First-principles data

compound & symmetry & system & method & result \\
\hline
cubic ordered Ta$_{0.5}$Nb$_{0.5}$Co$_2$ & F$\bar{4}$3m, no. 216 & neutral niobium on the cobalt site (Nb$_{\mathrm{Co}}$), calculated in a cell of 24 atoms & PBEsol & average outward relaxation of the first-neighbor shell around the defect 0.034 Å; largest host-atom relaxation distance 0.115 Å \\
orthorhombic zirconium dioxide (ZrO$_2$) & Ccce, no. 68 & yttrium dopant on a zirconium site (Y$_{\mathrm{Zr}}$), (110)-oriented, in-plane biaxial strain of +2%, 1 of 8 sites doped & PBEsol & unit cell dimension a 5.052 Å; b 5.174 Å; lattice parameter c 5.280 Å; mean dopant–neighbour distance over the 4 closest atoms 2.270 Å; volume change per atom 0.845 % \\
AlInO3 & R32 & neutral Al-on-In antisite, 40-atom cell & HSE06 & calculated largest E$_g$ near the Fermi energy 4.153 eV; calculated highest occupied to lowest unoccupied eigenvalue gap 4.153 eV \\
tetragonal IrRu & P4/mmm, no. 123 & (110) slab, 7.6 Å thick film & PBE & mean density of states in a window of roughly ±0.2 eV centred on E$_F$ 1.249 states/eV per atom \\